1. diffusion of the Si self-interstitial along the (103)[010] symmetric tilt grain boundary in C11b WSi2: RPBE (remark: not checked against measurements) E_seg relative to the same defect in bulk WSi₂ (negative = bound) -1.32 eV